First-principles data

orthorhombic yttrium copper sulfide (YCuS<sub>2</sub>) (Pnma), Cl dopant on a S site, site 4c at 0.3 0.25 0.26
functional: r2SCAN with HSE06 band edges
remark: further charges may be stable
transition level above valence band (+1/-1): 2.57 eV
transition level below conduction band (+1/-1): 0.09 eV

α-neptunium(001) slab, Np-terminated, with Np and Np beneath
functional: r2SCAN
work function: 3.55 eV